Calculated properties

With PBEsol, we obtain for PbCdNiFe in P4mm a net magnetic moment of 0.65 μB per atom. Calculations on K2NiO2 in I4/mmm (-2.4% biaxial strain in the (001) plane) with TASK yield a net magnetic moment of 0.40 μB per atom. With PBE, we obtain for Ni9PtFeMn in P3m1 a net magnetic moment of 0.99 μB per atom. Calculations on Fe (elemental iron) in I4/mmm (+2.4% biaxial strain in the (001) plane, other dimensions held) with LDA yield a net magnetic moment of 0.00 μB per atom. When Fe (bct, I4/mmm) is measured, the saturation moment per atom is 2.2 μB (40 K, 0.8 nm film on MgO(001), Au capped, polarised neutron reflection). With PBE, we obtain for MoCrC2 in P4/mmm a net magnetic moment of 0.48 μB per atom. Calculations on V3RuO8 in Cmmm (-1.5% uniaxial strain along [001]) with PBEsol yield a net magnetic moment of 0.05 μB per atom. Calculations on Al5CoW2 in P4/mmm with PBEsol yield a net magnetic moment of 0.20 μB per atom. With PBE+U, we obtain for Sn2Os2Ho in I4/mmm a net magnetic moment of 0.83 μB per atom.